Computed values

Formula, Space group, System, Theory, Remark, Result
LaCu2Ge2 (100), "I4/mmm, tetragonal", film 8.4 angstroms in thickness, DFT-PBEsol, -, mean nearest-neighbor separation 2.550 Å; vertical distance between the film's topmost and bottommost nuclei 6.592 Å; closest atom–atom distance 2.381 Å
NiCO3 (nickelous carbonate), "R-3c, rhombohedral", -, DFT-PBEsol, not the ground state, magnetic moment 0.40 μ_B/atom
In3PAsSb (11-20), "P3m1, trigonal", film 6.6 angstroms in thickness, DFT-PBE, -, ionization potential (IP) 4.91 eV
KInSn, "F-43m, cubic", "neutral vacant Sn site (Va_Sn), 24-atom host supercell, chemical potentials taken from the elemental phases", PET-OMat-S (machine-learned potential), -, defect formation enthalpy ΔHf -0.53 eV
Cd4S3Se, P3m1, "(11-20) surface, 10.6 Å film", AM05, -, conduction band minimum below the vacuum level 4.18 eV
MgZnCd4O6, "Cm, monoclinic", -, DFT (r2SCAN), doubtful: it includes the strain energy of another functional's geometry, alloy formation enthalpy from the Cm parent compounds MgZn5O6 and MgCd5O6 3.571 meV per atom
GeSi3, "R3m, rhombohedral", "neutral vacant Ge site (Va_Ge), in-plane biaxial strain of +1.5%, (0001) orientation (pseudocubic {111}), 28-atom simulation cell", DFT (r2SCAN), doubtful, net spin magnetization integrated over the cell 2 μB
SnGe9, Cm, "neutral O interstitial, 30-atom cell, Sn-rich", DFT (r2SCAN), doubtful: it includes the strain energy of another functional's geometry, defect formation enthalpy ΔHf -1.54 eV
antifluorite Rb2S, Fm-3m, -, DFT-PBE, -, total (electronic + ionic) dielectric constant 6.6
In2CS (11-20), "P3m1, trigonal", film 3.8 angstroms in thickness, DFT (LDA), -, conduction band minimum below the vacuum level 4.46 eV
Ga4N3As, "Cm, monoclinic", -, DFT-PBEsol, -, mean interatomic distance between gallium and its 2 nearest neighbouring atoms 1.997 Å
thortveitite-type In2Ge2O7, C2/m, "(110) surface, 16.0 Å film", optB88-vdW, -, ionization potential (IP) 7.71 eV